Computed values

formula & system & functional & remark & result \\
\hline
V_O with added H near the a-SiO2/a-InGaZnO4 interface (model 2) & a-InGaZnO4 side of interface 2, d = 2.1 Å & HISS & one site in one model; one charge is only metastable; the glass itself may hold the carrier; the passivant doesn't stay bonded at the defect; its depth differs with its charge; the same calculation in HSE06 missed its lab check & +3/+1 CTL referenced to the VBM of amorphous InGaZnO4 3.61 eV \\
an O vacancy near the interface of amorphous Al2O3 on amorphous InGaZnO4 & 0.2 Å into the amorphous InGaZnO4 from interface 1, at a site bonded to 1 Al + 1 Ga + 1 Zn & HISS & one site in one model; a metastable level in HSE06; the glass itself may hold the carrier; the same calculation in HSE06 missed its lab check & +1/0 CTL referenced to the VBM of amorphous InGaZnO4 2.70 eV \\